Simulation summary

## AgCuAl2Te4 [I-42m]
r²SCAN results
formation energy: -0.41 eV per atom

## Zr2Mg3Ge [Pmm2]
r²SCAN results
formation energy: -0.12 eV per atom

## CdZn4S4Se [I-4m2]
LDA results
formation energy: -0.82 eV per atom

## ordered NaBr0.75I0.25 [Pm-3m]
HSE results
formation energy: -1.66 eV per atom

## PbGe4O9 [C2]
LDA results
remark: doubtful: it includes the strain energy of another functional's geometry
formation energy: -1.88 eV per atom

## Y2SiS [R-3m]
PET-OMAD-S (machine-learned potential) results
formation energy: -1.47 eV per atom

## Zr3PdZn2 [P4mm]
LDA results
formation energy: -0.38 eV per atom

## Al3Ga2N4As [R3m]
HSE results
formation energy: -0.82 eV per atom